Computed values

amorphous In-Zn-O with In:Zn = 5:1, H atom (of a hydroxyl; nearest O at 1.014 and 1.53 Å; its O has In at 2.13 Å (which has 6 O), In at 2.42 Å (5 O), In at 2.50 Å (6 O), In at 2.62 Å (5 O)) at interstitial H (charge -1; as a hydroxyl; nearest metals In at 2.5 Å, In at 2.6 Å, In at 2.6 Å, In at 2.7 Å and In at 3.0 Å)
functional: HSE06 on r²SCAN geometries
remark: such values missed their lab check, which had only other elements; a learned potential made the glass; it may ionize in a larger cell; metals trap two of the electrons, and in HSE06 such forms are almost never as stable as charge +1; includes a lasting rearrangement of the glass
electric quadrupole coupling constant C_Q of the ²H nucleus: 0.157 MHz
quadrupolar asymmetry parameter η_Q: 0.03